{"formula": "Pd diffusion along the coincidence interface of Ir(111) with Ti-terminated TiN(111)", "case": "matched at 16:13 surface cells, rotated by 13.9°, TiN strained by 0.8% and 0.8%", "xc": "RPBE", "remark": "the same calculation in r2SCAN missed its lab check; an idealized interface; metastable, as the host can rebuild around the defect", "Em of the Pd–vacancy complex on Ir sites, ∥ [-101] [eV]": 2.29, "Em of the Pd–vacancy complex on Ir sites, ∥ [1-21] [eV]": 2.29}